Calculated properties

* organosilicate glass (SiCOH) with one methyl group to three Si (modelled as Si30C10O55H30), reaction Si-CH3 + H2 → Si-H + CH4 of one molecule with one Si-CH3 bond, at one 1.83 Å bond picked as typical, with the attacked Si bonded to 3 O and 1 C, and the leaving C to 3 H and 1 Si at angles of 109°, 111° and 113° to the bond: PBE0-D3(BJ) on r2SCAN+rVV10 geometries (remark: not checked against measurements; the glass is a bond-switching model) E(pre-reaction complex) − E(empty glass) − E(free molecule) -0.10 eV
* the aqueous equilibrium [RuO2F(OH)(H2O)] + HF ⇌ [RuO2F2(H2O)] + H2O: ωB97M-V/SMD//B3LYP-D4 with no outer waters (remark: not checked against measurements, and ωB97M-V/SMD's mean absolute error on binding constants is 8.1 log units) log Keq at 25 °C -0.5, standard reaction Gibbs energy at 25 °C 2.9 kJ mol⁻¹
* SiH3N(C(CH3)(NCH3))(CH3)* → Me-amd* + SiH3* on the Ru(0001) surface, Me-amd: N,N'-dimethylacetamidinate: rev-vdW-DF2 (remark: this method missed its lab check; it probably has a faster way to split; only an estimate, as no saddle converged; a reactant or product has no intact minimum) TS energy vs. gas-phase reactant -2.89 eV
* reaction NH3* + Br* → NH2* + HBr* on Si-terminated ZrSi2(021) (axes c < a < b): harmonic transition-state theory on r2SCAN+rVV10//rev-vdW-DF2 (remark: the same calculation in rev-vdW-DF2 missed its lab check on barriers) lg(kf/s⁻¹) at 200 °C, site-normalised, unit coverages -0.4, lg(kf/s⁻¹) at 300 °C, site-normalised, unit coverages 1.9, lg(kf/s⁻¹) at 400 °C, site-normalised, unit coverages 3.5, base-10 logarithm of the per-site reverse rate constant in s⁻¹ at 300 °C and unit coverages 9.4
* hexagonal lanthanum oxide (space group P-3m1, No. 164), aluminum-on-lanthanum substitution, charge -1, spin 1/2, about Cs symmetry, nucleus: La with 7 O at 2.34 to 2.77 Å, 4.09 Å from the atom with the most spin, mean of 2 alike: hybrid DFT (HSE06) (remark: the cell is far too small for this state) N↑ − N↓ in the atom's Voronoi cell 0.003 electrons, d-projected spin magnetization within the atom's PAW sphere 0.002 electrons, f component of the site's PAW-sphere spin magnetisation 0.001 electrons
* Al2Me6 adsorbed on hydroxylated α-Al2O3(0001), with 15.3 bridging OH per nm², coverage 0.73 per nm², intact: RPBE-D3//r2SCAN+rVV10 (remark: not checked against measurements; partly dissociated, with a bond stretched by over 18%) binding energy to the surface (negative if bound) -1.35 eV
* CsCl-type RuSi(110) with a flat, clean surface, 96 Å² surface cell: DFT (r2SCAN) (remark: not checked against measurements) fraction of reflected electrons with conserved in-plane wavevector 1, interband share of electron reflection 0.15
* pre-reaction complex of the gas-phase protolysis GaF3 + HCl → GaClF2 + HF, multiplicity: singlet: r2SCAN-D4//ωB97X-D3(BJ) (remark: not checked against measurements) enthalpy change from the free reactants at 298 K -50.7 kJ mol⁻¹
* gas-phase oxygen transfer Rh(acac) + N2O → RhO(acac) + N2, acac: acetylacetonate: r2SCAN-D4//ωB97X-D3(BJ) (remark: the same calculation in ωB97M-V missed its lab check on transition metals' reaction enthalpies; a ground state's spin is unsure) ΔrH(298 K) -243.9 kJ mol⁻¹
* Bi substituting for Cu at the Σ5 (210)[001] symmetric tilt grain boundary in fcc Cu, one Bi atom per 0.14 nm² of boundary, pulled along its normal at 0 K with the lateral lattice held, 30-site bicrystal 3.6 Å across at its narrowest with boundaries 12 Å apart: DFT (r2SCAN) (remark: not checked against measurements; usually a few % past an instability) theoretical strength σth (maximum normal stress in tension) 10.6 GPa
* CuAu-I ordered In0.5Ga0.5As, arsenic vacancy complexed with the hydrogen interstitial, In and Ga in alternate (001) planes (the real alloy is mostly random), charge 0, Cs symmetry, local vibrational mode: the highest of 3, mainly a stretch of Ga-H: PBEsol at r2SCAN's lattice (remark: the structure may be metastable in r2SCAN) harmonic wavenumber for a supercell of 64 lattice sites with single-k-point sampling 1713 cm-1
* CH3CH2CH3 adsorbed on Si-terminated Mo3Si(110): optB88-vdW//rev-vdW-DF2 (remark: the same calculation in rev-vdW-DF2 missed its lab check) ΔE_ads (negative for stable adsorption) -0.43 eV, formation energy relative to CH4(g) and H2(g) 0.91 eV
* a bilayer of α-In2Se3 (fourfold side up) on α-In2Se3 (fourfold side down) in AbBcA AcBbA stacking, at -1% biaxial strain, sites lettered from the bottom, anions in capitals: DFT-LDA (remark: not checked against measurements; a layer's own planes slip at some shifts, so it may keep its form only by symmetry) E_tot − E_tot(AbBcA BaCcB stacking) 95.25 meV per unit cell, d_int (distance between the layers' facing atomic planes) 3.719 Å
* a 5-layer stack of BN in Ab Bc Ca Ab Bc stacking, sites lettered from the bottom, anions in capitals: r2SCAN+rVV10 (remark: not checked against measurements) VB edge position at K relative to E_vac on the upper side -5.605 eV, proportion of the valence-band-edge state localised in layer 1 from the bottom 100 %, proportion of the valence-band-edge state localised in layer 2 from the bottom 0.00 %, proportion of the valence-band-edge state localised in layer 3 from the bottom 0.00 %, proportion of the valence-band-edge state localised in layer 4 from the bottom 0.00 %, proportion of the valence-band-edge state localised in layer 5 from the bottom 0.00 %
* gas-phase dissociation SnMe3(iPr) → SnMe2(iPr) + CH3: ωB97M-V//ωB97X-D3(BJ) (remark: not checked against measurements) energy required to break the bond at T = 0 K 2.98 eV
* amorphous SiO2 surface bearing 4.1 OH groups per nm², reaction O-H* + O-Si(nPr)(OMe)2* → (O)2Si(nPr)(OMe)* + MeOH (later ligand exchange; following O-H* + Si(nPr)(OMe)3 → O-Si(nPr)(OMe)2* + MeOH; the grafted Si is bonded to one O of the surface), 1.45 nm² surface cell: RPBE//r2SCAN+rVV10 (remark: r2SCAN+rVV10 missed its lab check on barriers; one patch of a glass that a learned potential made; the saddle covers only part of the step) forward activation energy 1.40 eV, Ea,rev (from adsorbed products) 1.39 eV